* 4H-SiC (space group P63mc), interstitial Pt, 4H polytype, charge -1, spin 1/2, about C1 symmetry: DD-PBE0 on HSE06 geometries total net spin on carbon atoms 0.39 electrons, total net spin on platinum atoms 0.00 electrons, total net spin on silicon atoms 0.61 electrons
* diamond-cubic Ge (space group Fd-3m), C on Ge's site next to a vacancy of Ge, at the measured lattice, charge -3, spin 1/2, about Cs symmetry: r²SCAN on HSE06 geometries total net spin on carbon atoms 0.57 electrons, total net spin on germanium atoms 0.43 electrons
* cubic diamond (C), substitutional Cd (CdC), net charge 0, S = 1 spin state, roughly trigonal (C_3v): HSE06 hybrid DFT total net spin on carbon atoms 1.78 electrons, total net spin on cadmium atoms 0.22 electrons
* monoclinic ZrO2 (space group P21/c), C on O's site next to Ge on Zr's site, charge +1, spin 1/2, on the O site with 4 Zr at a mean 2.21 Å, about C1 symmetry: DD-PBE0 on HSE06 geometries (remark: this charge is never the stable one) total net spin on carbon atoms 0.72 electrons, total net spin on germanium atoms 0.01 electrons, total net spin on oxygen atoms 0.22 electrons, total net spin on zirconium atoms 0.05 electrons
* HfZrO4 (space group Pc), C on O's site next to Si on Hf's site, polar orthorhombic phase, Hf and Zr in alternate (001) planes, charge -1, spin 1/2, on the O site with 2 Hf and 2 Zr at a mean 2.19 Å, about C1 symmetry: r²SCAN on HSE06 geometries (remark: this charge is never the stable one) total net spin on carbon atoms 0.70 electrons, total net spin on hafnium atoms 0.04 electrons, total net spin on oxygen atoms 0.19 electrons, total net spin on silicon atoms 0.00 electrons, total net spin on zirconium atoms 0.07 electrons
* N2 O1 Si2 (space group Cmc21, #36), C–C defect pair (CN–CN), spin-1/2 center with charge -1 and roughly C1 symmetry: PBEsol on HSE06 geometries total net spin on carbon atoms 0.79 electrons, total net spin on nitrogen atoms 0.07 electrons, total net spin on oxygen atoms 0.06 electrons, total net spin on silicon atoms 0.08 electrons
* quartz (SiO2) (space group P3221, #154), Zr–C defect pair (ZrSi–CSi), spin-1/2 center with charge -1 and roughly C1 symmetry: PBEsol on HSE06 geometries (remark: a lower, rearranged state exists) total net spin on carbon atoms 0.60 electrons, total net spin on oxygen atoms 0.35 electrons, total net spin on silicon atoms 0.01 electrons, total net spin on zirconium atoms 0.04 electrons